[optB88-vdW//rev-vdW-DF2] CH₃CH(CH₃)C(CH₃)CH₃_ads on ruthenium (101̄1) (remark: the same calculation in rev-vdW-DF2 missed its lab check): formation energy (against CH4(g) and H2(g)) = 2.99 eV
[r2SCAN+rVV10//rev-vdW-DF2] CH3CHCH adsorbed on Si-terminated PtSi(011) (axes b < a < c) (remark: the same calculation in rev-vdW-DF2 missed its lab check): formation energy (against CH4(g) and H2(g)) = 2.15 eV
[optB88-vdW//rev-vdW-DF2] I-precovered Rh(111) (4.0 I per nm²) with adsorbed RhCl(CO), surface cell area 1.01 nm² (remark: the same calculation in rev-vdW-DF2 missed its lab check on clean surfaces): formation energy (against Rh(s), CH4(g), H2O(g), HCl(g) and H2(g)) = 0.50 eV, change in adsorption energy from the clean surface (positive if weaker) = 0.25 eV
[DFT-r2SCAN] an interstitial H2 molecule in amorphous Ga-Zn oxide (Ga:Zn = 2:1), mean over sites beside voids, Fermi level at the conduction band minimum, against H2 gas (remark: a learned potential made the glass; not checked against measurements): formation energy (charge 0, where H2 stays whole) = 0.04 eV
[HISS] interstitial hydrogen near the interface between amorphous Al₂O₃ and the underlying amorphous SiO₂, d = 3.5 Å from interface 2 into a-SiO₂, bonding: 1 O (q = +1), 2 Al (q = -1), E_F = VBM of a-Al₂O₃, reference: molecular H₂ (remark: one site in one model; its depth differs with its charge; not checked against measurements): formation energy (charge -1) = 5.27 eV
[DFT-r2SCAN] holes self-trapped as a peroxide in the +2 charge state in amorphous indium zinc oxide (In:Zn atomic ratio 1:5), on atoms within a few Å of an O site at the top of the valence band, originally bonded to Zn at 1.93 Å, Zn at 1.94 Å, Zn at 1.97 Å, Zn at 2.49 Å, Fermi level at the conduction band minimum, against the perfect film (remark: a learned potential made the glass; not checked against measurements, and a related check on crystals missed; one site in one model; the holes would rather be in the valence band): formation energy (charge +2) = 2.16 eV
[rev-vdW-DF2] (CH₃)₃CN on the Mo/Si-terminated (110) surface of tetragonal MoSi₂ (remark: this method missed its lab check): formation energy (against CH4(g), NH3(g) and H2(g)) = 1.22 eV
[rev-vdW-DF2] ZnF_ads on tungsten (110) (remark: this method missed its lab check; some starts fell apart, so it may be short-lived): formation energy (against Zn(s), HF(g) and H2(g)) = -1.33 eV
[r2SCAN+rVV10//rev-vdW-DF2] Mo(HF)N adsorbed on Mo/N-terminated β-Mo2N(001) (remark: the same calculation in rev-vdW-DF2 missed its lab check; some starts fell apart, so it may be short-lived): formation energy (against Mo(s), HF(g), NH3(g) and H2(g)) = 0.61 eV
[rev-vdW-DF2] Co/Si-terminated CoSi(100) with adsorbed CH₃CCHC (remark: this method missed its lab check): formation energy (against CH4(g) and H2(g)) = 4.12 eV
[rev-vdW-DF2] AlF₂ on Al-terminated RuAl(100) (remark: this method missed its lab check): formation energy (against Al(s), HF(g) and H2(g)) = -3.75 eV
[r2SCAN+rVV10//rev-vdW-DF2] CH3C(CH)OH adsorbed on Al/Rh-terminated RhAl(110) (remark: the same calculation in rev-vdW-DF2 missed its lab check): formation energy (against CH4(g), H2O(g) and H2(g)) = 2.91 eV
[optB88-vdW//rev-vdW-DF2] AlH(CH3)2I adsorbed on Al-terminated Al3Ta(110) (remark: the same calculation in rev-vdW-DF2 missed its lab check): formation energy (against Al(s), CH4(g), HI(g) and H2(g)) = -1.64 eV
[DFT-HSE06] N_O in a-InGaZnO₄ (cooling rate 3 K/ps), nearest neighbors of the original O atom: Ga (1.88 Å), Zn (2.02 Å), Zn (2.10 Å), In (2.29 Å), E_F = E_C, vs. ½N₂ and ½O₂ (remark: a learned potential made the glass; not checked against measurements, and a related check on crystals missed; one site in one model): formation energy (charge -1) = 3.71 eV
[RPBE//rev-vdW-DF2] MoF2 adsorbed on Mo(110) precovered with 10.7 C per nm², 1.12 nm² cell (remark: the same calculation in rev-vdW-DF2 missed its lab check on clean surfaces; the surface itself rearranges; the layer rearranges into a higher form than its reference, and a lower one may exist; the layer has a lower arrangement that the search missed; may include a further rebuilding of the surface): formation energy (against Mo(s), HF(g) and H2(g)) = -3.49 eV, change in adsorption energy from the clean surface (positive if weaker) = -2.07 eV
[HISS] N on O's site in amorphous In-Ga oxide (In:Ga = 2:1), at an O site originally bonded to Ga at 1.83 Å, In at 2.03 Å, In at 2.11 Å, Fermi level at the conduction band minimum, against ½N2 and ½O2 (remark: a learned potential made the glass; not checked against measurements, and a related check on crystals missed; a single hole may be bound too weakly; one site in one model): formation energy (charge 0) = 4.88 eV
[DFT-HSE06] O_i in a-In-Zn-O (In:Zn = 1:1), at a site where it rests at charge 0 as a peroxide ion, with O bonded to Zn at 2.08 Å, In at 2.18 Å, and O bonded to Zn at 1.96 Å, In at 2.19 Å, Zn at 2.36 Å, Fermi level at the conduction band minimum, against ½O2 (remark: a learned potential made the glass; not checked against measurements, and a related check on crystals missed; one site in one model): formation energy (charge 0) = 1.01 eV, formation energy (charge -2) = -0.32 eV
[DFT-HSE06] F interstitial in 1:4:1 (In:Ga:Zn) amorphous In-Ga-Zn oxide, site of a twofold-coordinated fluoride anion at charge -1, F–In distances of 2.19 and 2.21 Å, Fermi energy at the conduction band edge, with respect to ½F₂ (remark: a learned potential made the glass; not checked against measurements; one site in one model): formation energy (charge -1) = -3.73 eV
[DFT-HSE06] an N vacancy near the interface of Si3N4 on the polar faces of GaN, 5.3 Å into the amorphous Si3N4 from interface 2, the N face, (000-1), of GaN against Si3N4, at a site bonded to 3 Si, Fermi level at the VBM of GaN, against N2 molecules (remark: one site in one model; includes a wider rearrangement of the stack; the defect moves or rebonds away from this site; not checked against measurements): formation energy (charge +1) = 0.80 eV
[HISS] interstitial F in amorphous In-Ga-Zn oxide (In:Ga:Zn = 5:1:6), at a site where it rests at charge -1 as a fluoride ion, with F bonded to Zn at 1.99 Å, In at 2.06 Å, Fermi level at the conduction band minimum, against ½F2 (remark: a learned potential made the glass; not checked against measurements; one site in one model): formation energy (charge -1) = -3.61 eV
[HISS] interstitial H near the SiO₂/Si₀.₇₅Ge₀.₂₅(001) interface, with Si₀.₇₅Ge₀.₂₅ strained to match Si, 0.4 Å into the amorphous SiO2 from interface 1, bonded to 1 Si at charge +1, bonded to 1 Si at charge -1, Fermi level at the VBM of Si0.75Ge0.25, against H2 molecules (remark: one site in one model; includes a wider rearrangement of the stack; not checked against measurements): formation energy (charge -1) = 1.52 eV
[r2SCAN+rVV10//rev-vdW-DF2] IrF_ads on iridium (111) (remark: the same calculation in rev-vdW-DF2 missed its lab check): formation energy (against Ir(s), HF(g) and H2(g)) = 0.65 eV
[r2SCAN+rVV10//rev-vdW-DF2] CHCHCHCC adsorbed on Ni/Si-terminated NiSi(111) precovered with 13.0 Si per nm², 1.16 nm² cell (remark: the same calculation in rev-vdW-DF2 missed its lab check on clean surfaces): formation energy (against CH4(g) and H2(g)) = 7.39 eV, change in adsorption energy from the clean surface (positive if weaker) = 0.77 eV
[rev-vdW-DF2] CH₃CH₂C on the Si/Ti-terminated C54 TiSi₂(131) surface (a < b < c setting) (remark: this method missed its lab check): formation energy (against CH4(g) and H2(g)) = 1.78 eV